| Compound | Symmetry | Method | Onset of direct absorption at 1 per μm [eV] | Calculated onset above band gap [eV] | Onset of direct absorption at 10 per μm [eV] | Direct absorption at 589 nm [per μm] | Efficiency of an ideal solar cell 0.5 μm thick by direct absorption [%] |
|---|---|---|---|---|---|---|---|
| LiMnAlF6 | P-31c | r²SCAN+U shifted to the HSE06 gap | 7.38 | 0.59 | 9.86 | 0.00 | 0.0 |
| rhombohedral GeO2 | R32 | r²SCAN shifted to the HSE06 gap | 6.23 | 0.84 | 6.49 | 0.00 | 0.0 |